Simulation summary

[HSE] Tl2SeSO4F2 (Pm): formation energy = -1.28 eV per atom
[GGA-PBEsol] In2S3 (Imm2): formation energy = -0.54 eV per atom [lab value: In2S3 (I41/amd): formation enthalpy -355.6 kJ/mol (298 K)]
[HSE] SrAu5Zn (I-4m2) (remark: doubtful: it includes the strain energy of another functional's geometry): formation energy = -0.41 eV per atom
[r²SCAN] SrAu2Sn2 (P4/nmm): formation energy = -0.59 eV per atom
[rVV10] WSnS4 (Cm), nanosheet, 1L: formation energy = -0.32 eV per atom
[r2SCAN+D3(BJ)] MgMoF6 (C2/m): formation energy = -3.07 eV per atom
[GGA-PBEsol] NbPt2 (Immm): formation energy = -0.74 eV per atom
[GGA-PBEsol] SrCl4 (P-1): formation energy = -1.53 eV per atom
[GGA-PBEsol] La3GdCd12 (P-6m2): formation energy = -0.30 eV per atom
[PET-OMat-S (machine-learned potential)] La2Cu5PdAl (Cm): formation energy = -0.29 eV per atom
[HSE] Mg2B (P-3m1) (remark: doubtful: it includes the strain energy of another functional's geometry): formation energy = -0.05 eV per atom
[GGA-PBEsol] Mg3Ga (Cmcm): formation energy = -0.11 eV per atom